Calculated properties

ZrCoBi(110)/CuGaS₂(110) heterointerface by r²SCAN+rVV10 with HSE06 band edges => ΔEv (ZrCoBi relative to CuGaS₂) 0.469 eV, ΔEc (ZrCoBi relative to CuGaS₂) -0.419 eV
Ca₃PN(110)/SiO₂(110) [I4̄2d] heterointerface, coincidence cell 2 by r²SCAN+rVV10 with HSE06 band edges => ΔEv (Ca₃PN relative to SiO₂) 5.91 eV, ΔEc (Ca₃PN relative to SiO₂) -0.294 eV
ScAlO₃(100)/Si₂CN₄(100) heterointerface by r²SCAN+rVV10 with HSE06 band edges => ΔEv (ScAlO₃ relative to Si₂CN₄) -1.32 eV, ΔEc (ScAlO₃ relative to Si₂CN₄) -0.551 eV
Ca₂SiO₄(100)/RbBr(110) heterointerface by r²SCAN+rVV10 with HSE06 band edges => ΔEv (Ca₂SiO₄ relative to RbBr) 0.445 eV, ΔEc (Ca₂SiO₄ relative to RbBr) 1.01 eV